Simulation summary

crystal	space group	system	functional	remark	result
TaAs	#109	freestanding [100]-oriented nanowire, 1.64 nm in diameter,, 42-atom Ta₂₁As₂₁ repeat unit	RPBE on rescaled r2SCAN geometries	this method missed its lab check on elements' work functions; partly reconstructed from the ideal cut	work function 3.81 eV
CO-covered Mo(321)	-	surface cell area 1.11 nm²	rev-vdW-DF2	-	work function (9.0 per nm²) 5.98 eV; mean Bader charge per adsorbate (9.0 per nm²) -0.80 e; work function (10.8 per nm²) 6.22 eV; mean Bader charge per adsorbate (10.8 per nm²) -0.70 e; work function (14.4 per nm²) 6.52 eV; mean Bader charge per adsorbate (14.4 per nm²) -0.54 e
SiCl-covered Rh(211)	-	surface cell area 1.07 nm²	rev-vdW-DF2	the surface itself rearranges; a forced packing, past saturation	work function (12.2 per nm²) 5.14 eV; mean Bader charge per adsorbate (12.2 per nm²) 0.70 e
NiAl	#221	unsupported (100) film with a thickness of 1.29 nm, made, atomic layers: 9, termination: Al on both faces	r2SCAN	this method missed its lab check on elements' work functions	work function 3.90 eV
H/TiN(100) with 5.6 H atoms nm⁻² adsorbed on the originally clean surface	-	0.71 nm² surface cell	RPBE//r2SCAN+rVV10	a rebuilt layer, which a real surface needn't reach	work function 3.22 eV; change in work function from the unmodified surface 0.58 eV
Cu	Fm-3m	free-standing 1.68 nm diameter [100] nanowire, 69 atoms per repeat	PBEsol on rescaled r2SCAN geometries	this method missed its lab check on elements' work functions	work function 4.41 eV
C₂H₄-covered Ir(211)	-	surface cell area 1.09 nm²	rev-vdW-DF2	lies above a mixture of thinner and denser layers in rev-vdW-DF2	work function (4.6 per nm²) 4.38 eV; mean Bader charge per adsorbate (4.6 per nm²) -0.13 e
pseudomorphic Pt on bare θ-TaN(0001), ending in Ta	-	2 monolayers	r2SCAN+rVV10	the slab's magnetism may be an artefact	work function 5.82 eV; shortest distance from the first layer to substrate Ta 2.70 Å; Bader charge per atom of the first layer -0.49 e; magnitude of the top layer's Hirshfeld spin moment per atom 0.00 μB; top layer's d-band centre relative to the Fermi level -1.83 eV